r2SCAN+rVV10 run on Pt adatom on Mg(0001) finished: nearest-neighbour distance to Mg at the saddle point for the most facile hop = 2.47 angstrom, z_TS − z_top(clean) for the lowest-barrier hop = 1.53 angstrom, magnitude of the Hirshfeld atomic spin population N↑ − N↓ of the adatom at the easiest hop's saddle point = 0.00 Bohr magnetons